barium tantalum selenide (BaTa₂Se₆) [#162] was studied in BLYP (remark: without LO-TO splitting), where its maximum zone-center phonon frequency (no LO-TO splitting) equals 216 cm-1.

Within DFT (r2SCAN), indium tin oxide (In₄SnO₈) [#12] (-2.4% uniaxial strain along [001]) (remark: without LO-TO splitting) is found to have a maximum zone-center phonon frequency (no LO-TO splitting) of 724 cm-1.

Within DFT (LDA), B₂AsN [#115] (+1.5% biaxial strain in the (001) plane, other dimensions held) (remark: without LO-TO splitting) is found to have a maximum zone-center phonon frequency (no LO-TO splitting) of 831 cm-1.

PbCaO2 [Pnma] (at 8 GPa) was studied in DFT (PBEsol) (remark: without LO-TO splitting), where its maximum zone-center phonon frequency (no LO-TO splitting) equals 553 cm-1.

rubidium tantalum niobium oxide (Rb₂TaNbO₆) [#160] was studied in DFT (r2SCAN) (remark: without LO-TO splitting), where its maximum zone-center phonon frequency (no LO-TO splitting) equals 875 cm-1.

niobium molybdenum oxide (Nb₂MoO₈) [#1] (+2.4% biaxial strain in the (001) plane) was studied in DFT (r2SCAN) (remark: without LO-TO splitting), where its maximum zone-center phonon frequency (no LO-TO splitting) equals 957 cm-1.

Within HISS, the Mo-Cd compound MoCd₄ [#229] (remark: without LO-TO splitting) is found to have a maximum zone-center phonon frequency (no LO-TO splitting) of 208 cm-1.

Cs3AuI2 [I4/mmm] was studied in DFT (r2SCAN) (remark: without LO-TO splitting), where its maximum zone-center phonon frequency (no LO-TO splitting) equals 71 cm-1.